- Sc2SiO5 (C2/c), (100) face: band alignment (HSE06, as a correction to r2SCAN) (remark: about 0.4 eV more on a face of like energy) valence-band discontinuity ΔEv seen by holes from InP (HSE06 hybrid functional) 2.10 eV, minimum carrier injection barrier from InP at the lowest-energy surface in HSE06 2.10 eV
- Gd3YO6 (R-3), (21-34) surface: band alignment (HSE06, as a correction to r2SCAN) (remark: about 0.3 eV less on a face of like energy) valence-band discontinuity ΔEv seen by holes from InP (HSE06 hybrid functional) 0.26 eV, minimum carrier injection barrier from InP at the lowest-energy surface in HSE06 0.26 eV